DFT results

According to HSE06+D3, LiLaCu2Se3 in Pnma, no. 62 has an energy of formation of -1.2 eV per atom.
In the lab, Cu3Sn (phase not stated) shows a formation enthalpy of -30.1 kJ/mol, or -0.0781 eV/atom. At the r2SCAN+rVV10 level, Cu3Sn in P63/mmc, no. 194 shows an energy of formation of 0.0 eV per atom.
According to r2SCAN+rVV10, Ac3AgSiSe7 in P63, no. 173 has an energy of formation of -1.7 eV per atom.
According to r2SCAN+U, MnAs4O7 in P1, no. 1 has an energy of formation of -1.5 eV per atom.
At the r2SCAN+rVV10 level, TlHo2(AsO4)3 in C2/c, no. 15 shows an energy of formation of -2.2 eV per atom.
At the r²SCAN level, Y3NbO7 in R-3m, no. 166 shows an energy of formation of -3.5 eV per atom.
According to r²SCAN, Co16Al15B in P2/c, no. 13 has an energy of formation of -0.5 eV per atom.
According to r2SCAN+rVV10, Li2GeSe2S in Cmc21, no. 36 has an energy of formation of -0.9 eV per atom.
According to r2SCANh, Ag2WSe4 in I-42m, no. 121 has an energy of formation of -0.3 eV per atom.
At the rev-vdW-DF2 level, AlSbO3 in R-3, no. 148 shows an energy of formation of -2.3 eV per atom.
According to r2SCAN+rVV10, BiMnO5 in C2/c has an energy of formation of -1.3 eV per atom.
At the r2SCAN+U+rVV10 level, Co6Ta2Mo2O17 in R32, no. 155 shows an energy of formation of -1.9 eV per atom.
At the r2SCAN+rVV10 level, Ac5AgS4 in P4/mmm, no. 123 shows an energy of formation of -1.9 eV per atom.
At the r²SCAN level, Ni2SbTe in P-3m1 shows an energy of formation of -0.2 eV per atom.
According to r²SCAN, NaLa10Ni2Ru8Si8O in Amm2, no. 38 has an energy of formation of -0.9 eV per atom.
According to r²SCAN, Zr3MoSi4O16 in Pmm2, no. 25 has an energy of formation of -3.1 eV per atom.
Experiment gives Te (amorphous) a formation enthalpy of 2.7 kcal/mol (298 K, amorphous precipitate). At the r2SCAN+rVV10 level, Te in R-3m, no. 166 shows an energy of formation of 0.1 eV per atom.
According to r²SCAN, ZrTe2O8 in P2/c, no. 13 has an energy of formation of -1.7 eV per atom.
At the r2SCAN+rVV10 level, Ca3GeO5 in P4/ncc, no. 130 shows an energy of formation of -2.9 eV per atom.
According to GGA-PBEsol, Pt6SnBi in Cmcm has an energy of formation of -0.2 eV per atom.
At the rev-vdW-DF2 level, TlBi2Te4 in R-3m, no. 166 shows an energy of formation of -0.2 eV per atom.
At the r²SCAN level, Zn15Hf16OsO48 in P1 shows an energy of formation of -2.8 eV per atom.
At the HSE level, LiCuMgSnS4 in Pc shows an energy of formation of -0.9 eV per atom.
At the r²SCAN level, ZrGeO4 in I41/a, no. 88 shows an energy of formation of -2.8 eV per atom.